According to r2SCAN meta-GGA, LuPdGa2 in #63 has a nearest neighbours (Ga–Ga) of 2.57 Å, a nearest neighbours (Pd–Ga) of 2.61 Å and a nearest neighbours (Lu–Pd) of 2.87 Å. At the r²SCAN+U level, LiCeTiO4 in #129 shows a nearest neighbours (Ti–O) of 1.78 Å, a nearest neighbours (Li–O) of 2.00 Å and a nearest neighbours (Ce–O) of 2.35 Å. According to r2SCAN meta-GGA, SrYCu2O5 in #123 has a nearest neighbours (Cu–O) of 1.93 Å, a nearest neighbours (Y–O) of 2.38 Å and a nearest neighbours (Sr–O) of 2.70 Å. At the r2SCAN meta-GGA level, Rb3BO3 in #14 shows a nearest neighbours (B–O) of 1.39 Å and a nearest neighbours (Rb–O) of 2.74 Å.